First-principles data

r²SCAN predicts that an O atom (bonded to 1 In, 1 Ga and 2 Zn; 3.90 Å from the defect) at interstitial H (charge -1; as a hydroxyl; nearest metals Zn at 2.4 Å, Ga at 2.4 Å, Zn at 2.6 Å, Ga at 2.9 Å and Zn at 3.2 Å) in amorphous InGaZnO_x (In/Ga/Zn molar ratio 1/3/6) (remark: such values missed their lab check; a learned potential made the glass; it may ionize in a larger cell; metals trap two of the electrons, and in HSE06 such forms are almost never as stable as charge +1) has a C_Q(¹⁷O) of -2.42 MHz and a η_Q of 0.41.